Q: What does r2SCAN+rVV10 give for a gain peak (mostly the antisymmetric deformation of CH3 bonded to Ge) in the infrared difference spectrum (after less before, reacting groups only, field normal to the surface, 20 cm-1 line width) of the step SiH3CH3(g) → SiH3* + CH3* (at the two atoms of one dimer (bare Ge and bare Ge)) on otherwise H-terminated Si(001)-2×1 (supercell cross-section 2.4 nm²) (remark: not checked against measurements; this method's intensities are noisy on Si and Ge, and weak ones by twofold or more; the product may have lower forms)?
A: The increase in infrared intensity per cell (equivalent single line of the same height) is 1.7 km/mol.

Task: estimate the r2SCAN+rVV10 result for a gain peak (mostly the symmetric C-H stretch of CH3 bonded to O) in the infrared difference spectrum (after less before, reacting groups only, field normal to the surface, 20 cm-1 line width) of the step O-H* + SiPh(OMe)3 → O-SiPh(OMe)2* + MeOH on amorphous SiO2 surface with 4.1 OH groups per nm² (supercell cross-section 1.5 nm²) (remark: not checked against measurements; one small patch, and a learned potential made the glass; the product may have lower forms).
Answer: increase in infrared intensity per cell (equivalent single line of the same height) 20 km/mol